Calculated properties

OH-terminated amorphous SiO$_{2}$ (4.1 OH nm⁻²), RuO4 adsorbed on a full inhibitor layer of butanoic acid (bound by nPrCOOH + OH* → C4H7O2* + H2O; 3.4 per nm²), 1.45 nm² cell by r2SCAN+rVV10 (remark: one patch of a glass that a learned potential made; the slab has a lower form) => d(Ru_mol···O_inh), shortest 2.93 angstrom, h(Ru) of the precursor above the uppermost heavy atom of the unperturbed layer -1.9 angstrom, net molecular charge in the adsorbed state (Bader partitioning) -0.04 e